{"compound": "BiSO3F", "space_group": "P21/m", "method": "r²SCAN+rVV10, averaged at 300 K", "⟨m_h*⟩ [mₑ]": 2.70}
{"compound": "In4Au11AgPd20Ti4", "space_group": "P2/m", "method": "DFT-r2SCAN", "formation enthalpy [eV/atom]": -0.44}
{"compound": "W7Ti2CsSi18N36", "space_group": "P-6m2", "method": "DFT-r2SCAN", "rigidity modulus [GPa]": 43, "Young's modulus (Y) [GPa]": 108}
{"compound": "Al5LiO2N4", "space_group": "P2/m", "method": "DFT-HSE06", "calculated direct band gap [eV]": 5.33}
{"compound": "ordered Mg0.5Cd0.5GeAs2", "space_group": "I-4", "system": "(110) face, against: TiO2", "method": "HSE06, as a correction to r²SCAN+rVV10", "HSE06 ionization potential [eV]": 5.31, "depth of the HSE06 conduction band minimum below the vacuum level [eV]": 4.19}
{"compound": "NiScEr", "space_group": "Pm", "system": "species: H2 O2", "method": "DFT-r2SCAN", "energy released on H2 uptake [eV per molecule]": 2.33, "gravimetric H2 uptake in the first step [%]": 0.74, "energy released on O2 uptake [eV per molecule]": 13.13, "gravimetric O2 uptake in the first step [%]": 8.9}
{"compound": "Hf3Ca2Sr4O10S2", "space_group": "P21/c", "method": "DD-r²SCANH with spin-orbit coupling", "calculated band-gap energy [eV]": 4.97}
{"compound": "AlP", "space_group": "Pbam", "method": "DFT-HSE06", "calculated direct band gap [eV]": 1.99, "measured": "AlP (zincblende, F-43m): smallest direct gap 3.63 eV (at zone centre, extrapolated to 0 K)"}
{"compound": "BeZnSi2N4", "space_group": "Pc", "method": "r²SCAN+rVV10", "formation enthalpy [eV/atom]": -1.21}
{"compound": "NaKSi2O5", "space_group": "P-1", "method": "r²SCAN+rVV10", "formation enthalpy [eV/atom]": -2.72}
{"compound": "NaBiMo2O8", "space_group": "I-4", "system": "(100) surface", "method": "r²SCAN+rVV10", "surface energy [J m⁻²]": 0.77}
{"compound": "ReCu2Br6", "space_group": "Pnn2", "method": "r²SCAN+rVV10", "atomic volume [Å³/atom]": 25.5}
{"compound": "double perovskite Ba2ScNbO6", "space_group": "Fm-3m", "method": "DFT-HSE06", "atomic volume [Å³/atom]": 13.8}
{"compound": "AgAc3SiSe7", "space_group": "P63", "method": "r²SCAN+rVV10, without spin-orbit coupling, at 300 K", "m*_DOS,e [mₑ]": 1.36, "hole density-of-states effective mass [mₑ]": 2.53}
{"compound": "Zr3ScC3Br2", "space_group": "P2/m", "method": "DFT-PBEsol", "rigidity modulus [GPa]": 30, "Young's modulus (Y) [GPa]": 75}
{"compound": "Fe16Mn6Ge7", "space_group": "Fm-3m", "method": "DFT-r2SCAN", "ρ [g cm⁻³]": 7.30, "signed distance to the hull of all other phases (positive above) [meV/atom]": 144, "atomization energy per atom [eV/atom]": 4.15, "DOS(E_F) [per eV per atom]": 0.48}
{"compound": "ordered Zn2Ga0.5Al2.5S6", "space_group": "P1", "system": "(01-1) face", "method": "DFT-r2SCAN", "surface energy [J m⁻²]": 0.42}
{"compound": "ThCa2F6", "space_group": "P63/mmc", "method": "DD-r²SCANH with spin-orbit coupling", "difference between the lowest direct and fundamental band gaps (E_dir − E_g) in DD-r2SCANH [eV]": 0.05}
{"compound": "YPbIO6", "space_group": "P-31c", "method": "DFT-HSE06", "calculated direct band gap [eV]": 3.25}
{"compound": "Sr3Li2B26", "space_group": "Cmmm", "method": "DFT-r2SCAN", "ρ [g cm⁻³]": 3.06, "signed distance to the hull of all other phases (positive above) [meV/atom]": 43, "atomization energy per atom [eV/atom]": 5.86}
{"compound": "WScN3", "space_group": "R3c", "method": "DFT-HSE06", "calculated direct band gap [eV]": 2.57, "calculated energy gap including spin-orbit interaction [eV]": 2.39, "ρ [g cm⁻³]": 7.84, "signed distance to the hull of all other phases (positive above) [meV/atom]": 106}
{"compound": "TeSe3O", "space_group": "P1", "method": "r²SCAN+D4", "energy of exfoliation [meV/Å^2]": 27.3, "exfoliation energy excluding the vdW contribution [meV/Å^2]": 17.3}
{"compound": "ZnTlB5O10", "space_group": "Ibam", "method": "DFT-r2SCAN", "ρ [g cm⁻³]": 4.69, "signed distance to the hull of all other phases (positive above) [meV/atom]": 44, "atomization energy per atom [eV/atom]": 5.88}
{"compound": "AcSBr", "space_group": "P21/c", "method": "r²SCAN+rVV10", "rigidity modulus [GPa]": 15, "Young's modulus (Y) [GPa]": 39}
{"compound": "Ga7CuGd8O24", "space_group": "P21/c", "method": "DFT-r2SCAN", "formation enthalpy [eV/atom]": -2.84}
{"compound": "Sr15Ag4O24", "space_group": "P2", "method": "DFT-r2SCAN", "net magnetization [μB/atom]": 0.00}
{"compound": "Pt3SrO6", "space_group": "Cmmm", "method": "DFT-r2SCAN", "ρ [g cm⁻³]": 10.33, "signed distance to the hull of all other phases (positive above) [meV/atom]": 27, "atomization energy per atom [eV/atom]": 4.76}
{"compound": "Ti3O", "space_group": "P6222", "system": "(11-21) face", "method": "DFT-r2SCAN", "surface energy [J m⁻²]": 2.23}
{"compound": "La2SiO5", "space_group": "C2/c", "method": "DFT-HSE06", "calculated direct band gap [eV]": 6.28}
{"compound": "Nb3Au", "space_group": "P4/nmm", "system": "(001) surface", "method": "DFT-r2SCAN", "remark": "on (001), O next to Au, H to Au and Nb", "H2O dissociated-state energy with the fragments next to each other (r2SCAN meta-GGA) [eV]": 0.28}
{"compound": "GdPb15PS15", "space_group": "I4mm", "method": "HSEsol", "maximum local magnetic moment [μB]": 6.99, "J_s [T]": 0.10}
{"compound": "Mo3NH3", "space_group": "P-3m1", "method": "DFT-r2SCAN", "ρ [g cm⁻³]": 8.19, "signed distance to the hull of all other phases (positive above) [meV/atom]": 163, "atomization energy per atom [eV/atom]": 4.14, "DOS(E_F) [per eV per atom]": 0.44}